Simulation summary

When the V_O+H complex in a-InSnO with In:Sn = 5:1 is calculated with HISS (remark: a learned potential made the glass; not checked against measurements), the standard deviation over sites of the reaction energy per H of filling the vacancy from H2 gas (charge 0 when empty and +1 when filled, Fermi level at the conduction band minimum) is 0.85 eV and the standard deviation over sites of the reaction energy per H of filling the vacancy from H2 gas (charge +2 when empty and +1 when filled, Fermi level at the conduction band minimum) is 0.51 eV.